Simulation summary

When Se on the S site in Ge3S2Se [P21/m] (crystallographic site 2e at (0.73, 0.25, 0.95), synthesis conditions most favoring the defect) is calculated with r2SCAN+rVV10 with HSE06 band edges, the ΔE_f(q = 0) with the Fermi energy at the VBM is -0.02 eV.